Crystal  Symmetry  Theory  Result
C₁₀H₄Cl₄N₂O₂  C2/c, no. 15  r2SCAN+rVV10  number of 2p electrons per carbon atom in filled states 2.4; band center ε_2p − E_VBM of occupied C states -5.67 eV; number of 1s electrons per hydrogen atom in filled states 0.6; band center ε_1s − E_VBM of occupied H states -5.67 eV; number of 2p electrons per oxygen atom in filled states 4.2; band center ε_2p − E_VBM of occupied O states -6.05 eV
NaLi2RhH6  P-3m1  r2SCAN  number of 4d electrons per rhodium atom in filled states 8.4; band center ε_4d − E_VBM of occupied Rh states -1.21 eV; number of 1s electrons per hydrogen atom in filled states 1.3; band center ε_1s − E_VBM of occupied H states -2.13 eV
La₄N₂Te₃  C2/c, no. 15  r2SCAN+rVV10  number of 5s electrons per tellurium atom in filled states 1.7; band center ε_5s − E_VBM of occupied Te states -10.03 eV; number of 5p electrons per tellurium atom in filled states 4.6; band center ε_5p − E_VBM of occupied Te states -1.68 eV
EuI₃O₉  P2₁/c, no. 14  r2SCAN  number of 5d electrons per europium atom in filled states 1.1; band center ε_5d − E_VBM of occupied Eu states -3.21 eV; number of 4f electrons per europium atom in filled states 6.2; band center ε_4f − E_VBM of occupied Eu states -1.04 eV; number of 5p electrons per iodine atom in filled states 2.2; band center ε_5p − E_VBM of occupied I states -5.00 eV
Al₂AsS₄  P4/nnc, no. 126  r2SCAN  number of 3p electrons per aluminum atom in filled states 1.6; number of 4s electrons per arsenic atom in filled states 1.9; band center ε_4s − E_VBM of occupied As states -9.43 eV; number of 4p electrons per arsenic atom in filled states 2.6; number of 3p electrons per sulfur atom in filled states 4.7; band center ε_3p − E_VBM of occupied S states -2.45 eV
CrGaGeO₆  P4₂nm, no. 102  r2SCAN+U  number of 4s electrons per gallium atom in filled states 0.5; DOS-weighted average of E − EF over occupied Ga 4s states -6.51 eV; number of 4p electrons per gallium atom in filled states 0.7; DOS-weighted average of E − EF over occupied Ga 4p states -4.56 eV; number of 3d electrons per chromium atom in filled states 3.9; DOS-weighted average of E − EF over occupied Cr 3d states -3.85 eV
VP3O9  P212121  r2SCAN+U  number of 3d electrons per vanadium atom in filled states 3.0; band center ε_3d − E_VBM of occupied V states -2.19 eV; number of 3p electrons per phosphorus atom in filled states 1.0; band center ε_3p − E_VBM of occupied P states -7.10 eV; number of 2p electrons per oxygen atom in filled states 4.9; band center ε_2p − E_VBM of occupied O states -4.62 eV
AlGaCu₆  Pmm2, no. 25  r2SCAN  number of 3p electrons per aluminum atom in filled states 2.8; DOS-weighted average of E − EF over occupied Al 3p states -3.97 eV
CdMg₃Cl₈  R3̄m, no. 166  r2SCAN+rVV10  number of 4d electrons per cadmium atom in filled states 10; band center ε_4d − E_VBM of occupied Cd states -6.43 eV; number of 3p electrons per chlorine atom in filled states 5.7; band center ε_3p − E_VBM of occupied Cl states -1.58 eV
C₁₂H₆F₂N₂O₂  P1̄, no. 2  r2SCAN+rVV10  number of 2p electrons per nitrogen atom in filled states 3.5; band center ε_2p − E_VBM of occupied N states -5.10 eV; number of 2p electrons per fluorine atom in filled states 5.0; band center ε_2p − E_VBM of occupied F states -6.76 eV
Mo₂V₁₃  P1̄, no. 2  r2SCAN  number of 3d electrons per vanadium atom in filled states 3.9; DOS-weighted average of E − EF over occupied V 3d states -1.48 eV; number of 4d electrons per molybdenum atom in filled states 5.5; DOS-weighted average of E − EF over occupied Mo 4d states -2.24 eV
Sn₂Sr₈Ge  C2/m, no. 12  r2SCAN  number of 4p electrons per germanium atom in filled states 4.3; DOS-weighted average of E − EF over occupied Ge 4p states -1.53 eV